{"formula": "Ga2O3 with an amorphous structure", "case": "Ga atom (bonded to 6 O; 3.05 Å from the defect) at an O vacancy holding one H (charge +1; as H on metal; the missing O was bonded to 3 Ga; nearest metals Ga at 1.9 Å, Ga at 2.1 Å, Ga at 2.1 Å, Ga at 3.0 Å and Ga at 3.2 Å)", "xc": "HSE06 on r²SCAN geometries", "remark": "such values missed their lab check; a learned potential made the glass", "quadrupole coupling C_Q of ⁷¹Ga [MHz]": 13.7}
{"formula": "OH-terminated α-cristobalite SiO2(101) with 4.9 single Si-OH groups per nm²", "case": "band of the O-H stretch of OH bonded to Mg and Si (one mode per cell) at the reacting site after the step Mg-O-H* + HfCl4 → Mg-O-HfCl3* + HCl (earlier: MgCp2 binds at O-H and loses Cp as CpH, then H2O replaces the grafted group's Cp with OH, releasing CpH), 1.6 nm² per periodic cell", "xc": "r²SCAN+rVV10", "remark": "such values missed their lab check in r2SCAN+rVV10; the product may have lower forms", "harmonic wavenumber [cm-1]": 3740, "anharmonic wavenumber (Morse estimate) [cm-1]": 3547, "harmonic wavenumber with D in place of H [cm-1]": 2725}